crystal & space group & case & functional & Ga-induced change in net cell magnetic moment (one atom added) [μB] \\
\hline
triclinic Ni₂Pt₃ & No. 2 & gallium in an interstitial position & r²SCAN & -1.47 \\